Calculated properties

## a-Si0.57La0.37Zn0.06O1.755
DFT (r2SCAN) results
remark: a learned potential made the glass
zero-frequency dielectric constant: 11.1

## a-Ti0.49La0.25Zr0.14Nb0.12O1.935
r2SCAN with HSE06's shift results
remark: a learned potential made the glass
calculated Tauc gap: 4.25 eV
n at 633 nm: 2.214

## a-Zr0.39Hf0.37Al0.24O1.88
DFT (r2SCAN) results
remark: a learned potential made the glass
zero-frequency dielectric constant: 17.9

## a-Ge0.19As0.49S0.32
r2SCAN with HSE06's shift results
remark: a learned potential made the glass; this method failed a lab check: Tauc gap, between like materials
calculated Tauc gap: 1.15 eV

## amorphous Si89Y11 oxynitride with 12% N
a learned potential results
mass density: 2.631 g/cc
atom density: 70.53 atoms/nm³
average cation coordination number: 4.219

## amorphous Hf59Ba28Ge13 oxide
r2SCAN with HSE06's shift results
remark: a learned potential made the glass
calculated Tauc gap: 5.43 eV
n at 633 nm: 1.927

## amorphous Si86Sr14 oxide
r2SCAN+rVV10 results
remark: a learned potential made the glass
mass density: 2.669 g/cc
E-modulus: 66.7 GPa
average cation coordination number: 4.34
average bond length d_avg: 1.831 Å
energy of formation from the elements: -3.03 eV per atom

## a-Zn0.38Hf0.24In0.23Si0.15O1.505
r2SCAN+rVV10 results
remark: a learned potential made the glass
mass density: 6.483 g/cc
E-modulus: 104 GPa
average cation coordination number: 5.02
average bond length d_avg: 2.026 Å
energy of formation from the elements: -2.47 eV per atom

## a-Si0.56Ca0.44O1.56
r2SCAN with HSE06's shift results
remark: a learned potential made the glass
calculated Tauc gap: 6.34 eV
n at 633 nm: 1.601

## amorphous Al77Nb23 oxide
r2SCAN with HSE06's shift results
remark: a learned potential made the glass
calculated Tauc gap: 4.43 eV
n at 633 nm: 1.845

## a-SiBaAlBOxNy (Si:Ba:Al:B = 84:6:5:5, O:N = 59:41)
r2SCAN+rVV10 results
remark: a learned potential made the glass
mass density: 2.815 g/cc
E-modulus: 124 GPa
average cation coordination number: 4.13
average bond length d_avg: 1.812 Å
energy of formation from the elements: -2.12 eV per atom

## a-As0.34Te0.66
r2SCAN+rVV10 results
remark: a learned potential made the glass
mass density: 5.462 g/cc
E-modulus: 19.7 GPa
mean coordination: 2.44
energy of formation from the elements: 0.120 eV per atom

## amorphous Co78Si12P10
DFT (r2SCAN) results
remark: a learned potential made the glass
mass density: 7.975 g/cc
mean coordination: 12.2
average bond length d_avg: 2.490 Å
energy of formation from the elements: -0.108 eV per atom

## amorphous Ge38Si19Se43
hybrid DFT (HSE06) results
remark: a learned potential made the glass
calculated Eg (without band tails): 1.82 eV

## a-Si0.53Ca0.3Sr0.17O1.53
DFT (r2SCAN) results
remark: a learned potential made the glass
zero-frequency dielectric constant: 8.31

## a-La0.54Hf0.28Al0.18O1.64
r2SCAN with HSE06's shift results
remark: a learned potential made the glass
calculated Tauc gap: 5.49 eV
n at 633 nm: 2.020

## a-Sn0.8Zn0.12Al0.08O1.84
DFT (r2SCAN) results
remark: a learned potential made the glass
zero-frequency dielectric constant: 14.3

## a-In0.59Ga0.23Zn0.18O1.41
DFT (r2SCAN) results
remark: a learned potential made the glass
zero-frequency dielectric constant: 15.8

## Mo0.65Si0.35 metallic glass
DFT (r2SCAN) results
remark: a learned potential made the glass
mass density: 8.084 g/cc
mean coordination: 12.3
average bond length d_avg: 2.782 Å
energy of formation from the elements: -0.0882 eV per atom

## amorphous Zr54Hf46 oxide
r2SCAN+rVV10 results
remark: a learned potential made the glass
mass density: 7.140 g/cc
E-modulus: 132 GPa
average cation coordination number: 6.38
average bond length d_avg: 2.118 Å
energy of formation from the elements: -3.67 eV per atom

## amorphous In72Si22Ge6 oxide
DFT (r2SCAN) results
remark: a learned potential made the glass
zero-frequency dielectric constant: 12.2

## a-In0.78Al0.13Si0.09O1.545
DFT (r2SCAN) results
remark: a learned potential made the glass
zero-frequency dielectric constant: 14.1

## a-Hf0.33Ba0.31La0.3Al0.06O1.51
r2SCAN+rVV10 results
remark: a learned potential made the glass
mass density: 6.591 g/cc
E-modulus: 70.9 GPa
average cation coordination number: 6.16
average bond length d_avg: 2.411 Å
energy of formation from the elements: -3.53 eV per atom

## amorphous Pb10Te90 oxide
DFT (r2SCAN) results
remark: a learned potential made the glass
zero-frequency dielectric constant: 25.0

## amorphous Zn52Sn42Mg6 oxide
DFT (r2SCAN) results
remark: a learned potential made the glass
zero-frequency dielectric constant: 14.3

## a-Ge0.92Si0.08O2
r2SCAN+rVV10 results
remark: a learned potential made the glass
mass density: 3.425 g/cc
E-modulus: 46.6 GPa
average cation coordination number: 4.03
average bond length d_avg: 1.740 Å
energy of formation from the elements: -1.81 eV per atom

## Fe0.46Co0.34Zr0.2 metallic glass
DFT (r2SCAN) results
remark: a learned potential made the glass
mass density: 7.784 g/cc
mean coordination: 12.4
average bond length d_avg: 2.686 Å
energy of formation from the elements: -0.00442 eV per atom

## a-SiYOxNy (Si:Y = 60:40, O:N = 66:34)
DFT (r2SCAN) results
remark: a learned potential made the glass
zero-frequency dielectric constant: 11.6

## amorphous In43Zn32Hf25 oxide
r2SCAN+rVV10 results
remark: a learned potential made the glass
mass density: 7.266 g/cc
E-modulus: 106 GPa
average cation coordination number: 5.30
average bond length d_avg: 2.097 Å
energy of formation from the elements: -2.29 eV per atom

## amorphous Sn76Zn13Ge11 oxide
r2SCAN with HSE06's shift results
remark: a learned potential made the glass
calculated Tauc gap: 2.30 eV
n at 633 nm: 2.052

## a-HfAlZrOxNy (Hf:Al:Zr = 43:37:20, O:N = 71:29)
r2SCAN with HSE06's shift results
remark: a learned potential made the glass
calculated Tauc gap: 3.63 eV
n at 633 nm: 2.178

## a-Si0.43La0.35Ta0.22O1.935
a learned potential results
mass density: 5.061 g/cc
atom density: 68.05 atoms/nm³
average cation coordination number: 5.544